First-principles data

When a Bi atom occupying a Te lattice site (Bi_Te) in TeSeO4 (Ima2) is calculated with r2SCAN, against HSE06's band edges, the acceptor ionization energy is 0.75 eV and the depth ΔE of the deepest defect level from the closer of Ec and Ev is 0.75 eV.
When a Li atom occupying a Mg lattice site (Li_Mg) in MgC20N2F28 (P-1) is calculated with r2SCAN+rVV10, against HSE06's band edges, the acceptor ionization energy is 1.67 eV, the depth ΔE of the deepest defect level from the closer of Ec and Ev is 1.67 eV, the defect-related photoluminescence (PL) peak energy is 3.04 eV and the classical carrier capture barrier ΔEb is 6.57 eV.
When an interstitial O atom (O_i) in ordered Mg0.5Hg0.5SiP2 (I-4) is calculated with r2SCAN, against HSE06's band edges, the acceptor ionization energy is 1.87 eV and the depth ΔE of the deepest defect level from the closer of Ec and Ev is 0.33 eV.
When a Li atom occupying a Zn lattice site (Li_Zn) in ordered Cd0.5Zn0.5Te0.25Se0.75 (C2) is calculated with a hydrogen-like model (on r2SCAN+rVV10's band mass) (remark: a hydrogen-like estimate), the acceptor ionization energy is 0.05 eV and the depth ΔE of the deepest defect level from the closer of Ec and Ev is 0.05 eV.
We ran r2SCAN+rVV10, against HSE06's band edges on Al on C's site in rhombohedral C60 polymer (C) (R-3m) and found that its acceptor ionization energy is 0.99 eV and its depth ΔE of the deepest defect level from the closer of Ec and Ev is 0.33 eV.
We ran r2SCAN, against HSE06's band edges on a Ni atom occupying an In lattice site (Ni_In) in WZ InP and found that its acceptor ionization energy is 0.58 eV and its depth ΔE of the deepest defect level from the closer of Ec and Ev is 0.58 eV.
We ran r2SCAN, against HSE06's band edges on Sb on Te's site in SrTe3O8 (P42/m) and found that its acceptor ionization energy is 0.73 eV and its depth ΔE of the deepest defect level from the closer of Ec and Ev is 0.73 eV.
When Na on Cd's site in CdBe4Te5 (I-4m2) is calculated with r2SCAN+rVV10, against HSE06's band edges, the acceptor ionization energy is 0.13 eV and the depth ΔE of the deepest defect level from the closer of Ec and Ev is 0.13 eV.